Calculated properties

Task: estimate the PBE0-D3(BJ)/SMD//B3LYP-D4 with no outer waters result for the half-cell reaction [PtCl2(OH)4]²⁻(aq) + 2 H⁺(aq) + 2 e⁻ ⇌ [PtCl2(OH)2]²⁻(aq) + 2 H2O in water (remark: the same calculation in ωB97M-V/SMD missed its lab check; the method's mean absolute error on like measurements is 0.38 V).
Answer: E°_red (vs. SHE) 1.03 V